DFT results

[r2SCAN+rVV10] (0001) surface of β-Si3N4 covered with NH2 (6.0 nm⁻²) and NH (6.0 nm⁻²), reaction N-H* + Ta(NtBu)(NMe2)3 → N-Ta(NtBu)(NMe2)2* + HNMe2 (first ligand exchange), 1.50 nm² cell: newly formed Ta–N bond distance in the final state = 2.01 Å